Calculated properties

MgPd2Ag in P4/mmm, #123 (with the lattice vectors of MgPd2Zn) was studied in r²SCAN, where its density of states within about 0.2 eV of the Fermi energy equals 0.226 states/eV per atom, its Fermi velocity averaged over the Fermi surface equals 10.80 10⁵ m/s, its Drude ħω_p (rms average over x, y and z) equals 6.900 eV, its in-plane Drude plasma frequency equals 6.765 eV, its ω_p ∥ c equals 7.164 eV and its mean ρ_0 × λ over crystal directions equals 11.43 10⁻¹⁶ Ω m².
In3B2P2Sb3 in R3m, #160 was studied in r²SCAN, where its density of states within about 0.2 eV of the Fermi energy equals 0.162 states/eV per atom.
Within LDA, Mg2Cu3S4Te in R3m, #160 (+3% axial strain along [0001] at fixed cross-section) is found to have a density of states within about 0.2 eV of the Fermi energy of 0.598 states/eV per atom, an E(ε) − E(0) of 6.195 meV/atom and a uniaxial stress σ (positive in tension) of 3.233 GPa.
Within LAK, CaMg2Cd2 in I4/mmm, #139 (with the lattice vectors of CaMg2Zn2) is found to have a density of states within about 0.2 eV of the Fermi energy of 0.474 states/eV per atom.
YRhBC in P4/nmm was studied in vdW-DF-cx, where its density of states within about 0.2 eV of the Fermi energy equals 0.407 states/eV per atom.
Within HISS+SOC, V2Ru in P-3m1, #164 is found to have a density of states within about 0.2 eV of the Fermi energy of 0.278 states/eV per atom.
Mo2AsP in Pmn21 was studied in LDA, where its density of states within about 0.2 eV of the Fermi energy equals 0.556 states/eV per atom.
Within r²SCAN, NiSi in Pmmn, #59 is found to have a density of states within about 0.2 eV of the Fermi energy of 0.257 states/eV per atom and a Fermi velocity averaged over the Fermi surface of 6.017 10⁵ m/s.
Within r²SCAN-L, MgSc3C in Pm-3m, #221 is found to have a density of states within about 0.2 eV of the Fermi energy of 1.079 states/eV per atom.
Within rVV10, Sn2S2SeTe in P3m1 (-0.5% uniaxial strain along [1-100]) is found to have a density of states within about 0.2 eV of the Fermi energy of 0.273 states/eV per atom, an E(ε) − E(0) of 0.117 meV/atom and a uniaxial stress σ (positive in tension) of -0.278 GPa.
HgGa4P4Te in R3m, #160 (-2.4% biaxial strain parallel to (0001)) was studied in PBEsol, where its density of states within about 0.2 eV of the Fermi energy equals 0.138 states/eV per atom, its E(ε) − E(0) equals 11.05 meV/atom and its mean in-plane stress σ_∥ (positive = tensile) equals -3.277 GPa.
Within PBEsol, PdCuZn4 in C2/m is found to have a density of states within about 0.2 eV of the Fermi energy of 0.278 states/eV per atom, a Voigt–Reuss–Hill shear modulus of 37.36 GPa, a Young's modulus E in the Hill approximation of 102.5 GPa, a Drude ħω_p (rms average over x, y and z) of 8.139 eV, a mean ρ_0 × λ over crystal directions of 8.236 10⁻¹⁶ Ω m² and a Poisson's ratio (Hill) of 0.371.
Ti3MoAl2 in P4/mmm, #123 was studied in HSE06, where its density of states within about 0.2 eV of the Fermi energy equals 0.387 states/eV per atom.
CuBiTe in Pmn21, #31 was studied in PBEsol (remark: doubtful), where its density of states within about 0.2 eV of the Fermi energy equals 0.327 states/eV per atom.
InGaAl2N3P in Pm, #6 was studied in OFR2, where its density of states within about 0.2 eV of the Fermi energy equals 0.052 states/eV per atom.
ordered IrIn0.5Al0.5 in P4/mmm, #123 was studied in r²SCAN, where its density of states within about 0.2 eV of the Fermi energy equals 0.312 states/eV per atom and its Fermi velocity averaged over the Fermi surface equals 7.614 10⁵ m/s.
Within PBEsol+SOC, CaLaZn3In in P3m1, #156 is found to have a density of states within about 0.2 eV of the Fermi energy of 0.798 states/eV per atom.
YPd2Ge2 in I4/mmm, #139 (ε_[100] = +0.5%, uniaxial) was studied in PBEsol, where its density of states within about 0.2 eV of the Fermi energy equals 0.517 states/eV per atom, its E(ε) − E(0) equals 0.118 meV/atom and its uniaxial stress σ (positive in tension) equals 0.477 GPa.
CuInSb in P3m1, #156 (with the lattice vectors of AuInSb) was studied in r²SCAN, where its density of states within about 0.2 eV of the Fermi energy equals 0.450 states/eV per atom, its Fermi velocity averaged over the Fermi surface equals 9.544 10⁵ m/s, its Drude ħω_p (rms average over x, y and z) equals 6.760 eV, its in-plane Drude plasma frequency equals 6.796 eV, its ω_p ∥ c equals 6.687 eV and its mean ρ_0 × λ over crystal directions equals 10.80 10⁻¹⁶ Ω m².
TaAgNi2 in I4/mmm, #139 was studied in r²SCAN, where its density of states within about 0.2 eV of the Fermi energy equals 0.829 states/eV per atom and its Fermi velocity averaged over the Fermi surface equals 2.617 10⁵ m/s.
Within LDA, LaCa4Mg in P4/mmm, #123 (remark: doubtful) is found to have a density of states within about 0.2 eV of the Fermi energy of 1.549 states/eV per atom.
Within r²SCAN+SOC, Nb5Hf in C2/m (-1% uniaxial strain along [100]) is found to have a density of states within about 0.2 eV of the Fermi energy of 1.400 states/eV per atom.
BaIrNiCu in R3m (-0.8% biaxial strain in the (0001) plane) was studied in r²SCAN, where its density of states within about 0.2 eV of the Fermi energy equals 0.511 states/eV per atom, its E(ε) − E(0) equals 2.533 meV/atom and its mean in-plane stress σ_∥ (positive = tensile) equals -2.470 GPa.
B2 YIr in Pm-3m was studied in WC (remark: doubtful), where its density of states within about 0.2 eV of the Fermi energy equals 0.248 states/eV per atom and its Fermi velocity averaged over the Fermi surface equals 2.331 10⁵ m/s.
Within r²SCAN+D3(BJ)-ATM, Ag5Sn in R32, #155 (+3.6% (10-10) biaxial strain, out-of-plane dimension fixed) is found to have a density of states within about 0.2 eV of the Fermi energy of 0.272 states/eV per atom, an E(ε) − E(0) of 28.14 meV/atom and a mean in-plane stress σ_∥ (positive = tensile) of 6.274 GPa.
Within r²SCAN, LaLuZrGa2 in I-4m2, #119 (at 8 gigapascals) is found to have a density of states within about 0.2 eV of the Fermi energy of 0.907 states/eV per atom.
Heusler NbRu2Al (ε_[111] = +1.5%, uniaxial) was studied in LDA, where its density of states within about 0.2 eV of the Fermi energy equals 0.079 states/eV per atom.
Within WC, Ga4BSb5 in R3m, #160 (with the lattice vectors of Al4BSb5) is found to have a density of states within about 0.2 eV of the Fermi energy of 0.038 states/eV per atom.
La2InSi in Fm-3m, #225 was studied in HSE06, where its density of states within about 0.2 eV of the Fermi energy equals 0.672 states/eV per atom and its Fermi velocity averaged over the Fermi surface equals 4.847 10⁵ m/s.
Nb4C2SeSTe2 in Cm (+0.5% biaxial strain in the (100) plane) was studied in vdW-DF-cx, where its density of states within about 0.2 eV of the Fermi energy equals 0.179 states/eV per atom.
CaIrGaSi in R3m, #160 was studied in HSE06, where its density of states within about 0.2 eV of the Fermi energy equals 0.410 states/eV per atom and its Fermi velocity averaged over the Fermi surface equals 7.396 10⁵ m/s.
InB4P3As2 in I-4m2, #119 was studied in PBEsol, where its density of states within about 0.2 eV of the Fermi energy equals 0.269 states/eV per atom.